Q: What does DFT (LDA) give for Au₂Zn₄GeSi (P6̄m2) (remark: doubtful: it includes the strain energy of another functional's geometry)?
A: The E_f is 0.15 eV per atom.

Q: What does DFT (PBEsol) give for Sr₂Ir (Fm3̄m)?
A: The E_f is -0.02 eV per atom.

Q: What does vdW-DF2 give for Mg5CdTe2SSe3 (Pmm2)?
A: The E_f is -1.03 eV per atom.

Q: What does BEEF-vdW give for TiRu₅Si₄ (P4/mmm)?
A: The E_f is -0.65 eV per atom.

Task: estimate the PET-OMat-S (machine-learned potential) result for AlB2-type scandium diboride (P6/mmm).
Answer: E_f -0.83 eV per atom
As measured, it has a formation enthalpy of -307 kJ/mol (AlB2 type, solution calorimetry).

Task: estimate the DFT (LDA) result for Ti₃Co₂Cu (P4/mmm) (remark: doubtful: it includes the strain energy of another functional's geometry).
Answer: E_f -0.27 eV per atom

Task: estimate the BEEF-vdW result for CoGaAl₂ (Cmcm).
Answer: E_f -0.28 eV per atom

Q: What does DFT (PBEsol) give for SrScIn (P4/nmm)?
A: The E_f is -0.34 eV per atom.